Calculated properties

## N2H4* → 2 NH2* on F-precovered Mo(110) (7.1 F/nm²), 1.12 nm² cell
optB88-vdW//rev-vdW-DF2 results
remark: the same calculation in rev-vdW-DF2 missed its lab check on clean surfaces' barriers; the layer rearranges into a higher form than its reference, and a lower one may exist; any barrier to entering the layer is left out
transition-state energy referenced to the vapor-phase reactant: -1.37 eV